We ran GGA-PBEsol on the KO<sub>3</sub>Tc (001) surface [P2<sub>1</sub>/m] (film 19.6 angstroms in thickness) and found that its mean distance to the nearest neighbour is 1.985 Å, its distance between the film's outermost nuclei is 17.48 Å and its shortest distance between two atoms is 1.692 Å.

When Nb replacing Sn in wurtzstannite copper zinc tin sulfide (on 1 of 4 sublattice sites) is calculated with HSE (remark: doubtful: it includes the strain energy of another functional's geometry), the substitution energy is -0.8 eV.